Computed values

r2SCAN+rVV10 run on β-phase Si3N4 (0001) surface with areal densities of 6.0 NH2/nm² and 6.0 NH/nm², band of the N-H stretch of hydrogen-bonded NH bonded to two Si (one mode per cell) at the reacting site after the step N-HfCl(NH2)2* + NH3 → N-Hf(NH2)3* + HCl (earlier: HfCl4 binds at N-H and loses Cl as HCl, then NH3 replaces the grafted group's Cl with NH2, releasing HCl (twice)), A_cell = 1.5 nm² (remark: such values missed their lab check in r2SCAN+rVV10; the product may have lower forms; rough for a hydrogen-bonded group) finished: anharmonic wavenumber ν̃_anh (Morse approximation) = 3229 1/cm
r2SCAN+rVV10 run on a-SiO2 with 4.1 surface OH sites per nm², band of the O-H stretch of hydrogen-bonded OH bonded to Si (the lower in wavenumber of 2 such; one mode per cell) at the reacting site before the step O-H* + O-Si(nPr)Cl2* → (O)2Si(nPr)Cl* + HCl (earlier: Si(nPr)Cl3 binds at O-H and loses Cl as HCl), A_cell = 1.5 nm² (remark: such values missed their lab check in r2SCAN+rVV10; one small patch, and a learned potential made the glass; rough for a hydrogen-bonded group) finished: anharmonic wavenumber ν̃_anh (Morse approximation) = 3238 1/cm